{"compound": "CuPtSb (0 0 1) surface", "space_group": "Cmce", "system": "12.9 Å film", "method": "HSE06 hybrid DFT", "electronic density of states near the Fermi level (within about 0.2 eV) [states/eV per atom]": 0.411}
{"compound": "BiInSe3", "space_group": "Pnma", "system": "(001) surface, 13.5 Å film", "method": "r2SCAN+SOC", "remark": "doubtful: it includes the strain energy of another functional's geometry", "surface energy γ [J m-2]": 0.09}
{"compound": "Sr2LuWO6", "space_group": "C2/m", "system": "neutral missing Sr atom, 30-atom cell", "method": "HSE06 hybrid DFT", "electronic density of states near the Fermi level (within about 0.4 eV) [states/eV per atom]": 0.219}
{"compound": "HfMnPd6", "space_group": "P4/mmm", "method": "r2SCAN meta-GGA", "electronic density of states near the Fermi level (within about 0.4 eV) [states/eV per atom]": 0.636, "spin polarization ratio near the Fermi energy [%]": 0.04, "highest spin moment of any atom [μ_B]": 4.340}
{"compound": "Sr2In2O5", "system": "film, in (100) orientation,, about 14 Å thick (on the ordered crystal's own axes), with Ba for the outermost Sr", "method": "r2SCAN meta-GGA", "valence band maximum below the vacuum level [eV]": 3.59}
{"compound": "Zr2PdGa", "space_group": "P4/mmm", "method": "SevenNet-l3i5 (machine-learned potential)", "remark": "doubtful: it relaxed to a cell whose proportions differ from the given one's by over 8%", "formation energy [eV per atom]": -0.63}
{"compound": "AuZn2Ga", "space_group": "P4/mmm", "method": "r2SCAN+SOC", "mean atomic volume [Å³/atom]": 15.9}
{"compound": "CaHf4S8", "space_group": "R-3m", "system": "neutral missing S atom (3-fold site), 26-atom cell", "method": "r2SCAN+SOC", "electronic density of states near the Fermi level (within about 0.4 eV) [states/eV per atom]": 0.406}
{"compound": "PdCuGa", "space_group": "I4mm", "method": "r2SCAN meta-GGA", "mean atomic volume [Å³/atom]": 13.6}
{"compound": "YAgZrS4", "space_group": "Imma", "method": "r2SCAN meta-GGA", "unit-cell parameter a [Å]": 7.617, "b [Å]": 7.897, "length of lattice vector c [Å]": 11.02}
{"compound": "La2Pt4CuSi3", "space_group": "C222", "system": "neutral La vacancy, 40-atom cell, from the pure elements", "method": "DFT-LDA", "remark": "doubtful: it includes the strain energy of another functional's geometry", "energy of formation [eV]": 5.01}
{"compound": "Hf3ZrTaS10", "space_group": "P3m1", "system": "neutral S vacancy (site 5 of 10), 45-atom cell", "method": "r2SCAN+D3(BJ)", "electronic density of states near the Fermi level (within about 0.4 eV) [states/eV per atom]": 0.332}